| Formula | Symmetry | System | Theory | Remark | Result |
|---|---|---|---|---|---|
| gaseous SF5Br | - | name: bromopentafluorosulfur | G0W0@ωB97X-D3(BJ)//ωB97X-D3(BJ) | not checked against measurements | binding energy of the occupied level numbered 10 from the HOMO, degenerate sets counted once 21.1 eV; binding energy of the occupied level numbered 11 from the HOMO, degenerate sets counted once 21.8 eV; binding energy of the occupied level numbered 12 from the HOMO, degenerate sets counted once 25.2 eV; binding energy of the occupied level numbered 13 from the HOMO, degenerate sets counted once 26.9 eV; binding energy of the occupied level numbered 14 from the HOMO, degenerate sets counted once 38.1 eV; binding energy of the occupied level numbered 15 from the HOMO, degenerate sets counted once 39.3 eV |
| 4H-SiC | P6_3mc | Sc_Si-Al_Si, 4H polytype, charge -1, spin 1/2, on the hexagonal site of Si and the quasi-cubic site of Si, about Cs symmetry, nucleus: C with 3 Si at 1.85 Å and 1 Al at 1.95 Å, 3.08 Å from the atom with the most spin, mean of 2 alike | HSE06 | - | A_iso(¹³C) 5.02 MHz; ¹³C anisotropic hyperfine parameter b (A∥ = a + 2b) 2.83 MHz; net spin within the atom's Voronoi cell 0.023 electrons; Ns↑ − Ns↓ in the atom's PAW sphere 0.001 electrons; p-orbital spin population in the atom's PAW sphere 0.014 electrons |
| pristine Pt(111) | - | O atom (in C5O5W; bonded to C; O-C 1.13 Å) of the adsorbed product of the step W(CO)6 → W(CO)5* + CO*, adsorbed at a surface density of 0.94 × 10¹⁴ per cm² | r2SCAN on r2SCAN+rVV10 geometries | the program warned about the relaxation's electronic state; the product may have lower forms | Bader atomic charge q(O) in the electronic ground state -1.09 e |
| SiH3(NMe2) adsorbed on bare amorphous HfO2 | - | associative (non-dissociative) adsorption at 0.84 nm⁻² | r2SCAN+rVV10 | one small patch, and a learned potential made the glass | shortest N_ads–Hf_surf bond distance 2.30 Å; shortest H_ads–Hf_surf bond distance 2.01 Å; shortest Si_ads–O_surf bond distance 1.66 Å; largest-magnitude change in Si-N bond length on adsorption (signed) 0.276 Å; largest-magnitude change in Si-H bond length on adsorption (signed) 0.266 Å; largest-magnitude change in C-N bond length on adsorption (signed) 0.043 Å |
| amorphous In-Ga mixed oxide with a molar In-to-Ga ratio of 2:1 | - | O atom (bonded to 3 In and 1 Ga; 3.75 Å from the defect) at an O vacancy holding one H (charge +1; as H on metal; the missing O was bonded to 4 In; nearest metals In at 2.1 Å, In at 2.1 Å, In at 2.4 Å, In at 2.5 Å and Ga at 3.4 Å) | r2SCAN | such values missed their lab check; a learned potential made the glass | NQCC C_Q for ¹⁷O 2.03 MHz; asymmetry ηQ of the quadrupole coupling tensor 0.71 |
| α-quartz SiO2(10-10) with 7.6 vicinal silanols per nm² | - | band of the rock of CH3 bonded to Si (mixed with the antisymmetric Si-C stretch of CH3 bonded to Si; the 2nd highest in wavenumber of 3 such; 2 modes per cell) at the reacting site after the step O-H* + SiMe3(NMe2) → O-SiMe3* + HNMe2, 1.3 nm² cell | PBEsol | such values missed their lab check in r2SCAN+rVV10; the product may have lower forms | harmonic vibrational frequency (intensity-weighted average) 746 cm⁻¹ |
| a-InGaZnO4 (cooling rate 3 K/ps) | - | In atom (bonded to 5 O; 3.56 Å from the defect) at an O vacancy (charge +2; the missing O was bonded to 2 In and 1 Ga; nearest metals In at 2.0 Å, Ga at 2.1 Å, Ga at 2.5 Å, In at 2.7 Å and Ga at 3.3 Å) | HSE06 on r2SCAN geometries | such values missed their lab check, which had only other elements; a learned potential made the glass | ¹¹⁵In quadrupolar coupling constant C_Q -317 MHz |
| rhombohedral LaAlO3 | - | N_O center, total spin moment of 1 μB in the +4 charge state and 0 μB in the +3 charge state | HISS | it has rearranged away from the named sites; such values missed their lab check | vertical emission energy for radiative electron capture at charge state +4 3.38 eV; vertical optical transition energy for hole ionization at q = +4 2.77 eV |